DFT (r2SCAN) gives Si substituting for W at the coincidence interface of tetragonal WSi2(110) with Ti-terminated TiN(111) (substituting on the most compressed W site, one antisite atom per 0.71 nm², matched at 4:9 surface cells, rotated by 0.2°, TiN strained by 1.2% and 0.4%) (remark: not checked against measurements; an idealized interface, with no sites tried inside the TiN) a segregation energy from a substitutional site in bulk WSi2 (negative if bound) of -0.62 eV.

DFT (r2SCAN) gives Ta on the W site at the (112)[1$\bar{1}$0] symmetric tilt grain boundary in C11b WSi$_{2}$ (substitutional at the most compressed W site, one solute per 0.82 nm²) (remark: not checked against measurements) a segregation energy from a substitutional site in bulk WSi2 (negative if bound) of 0.03 eV.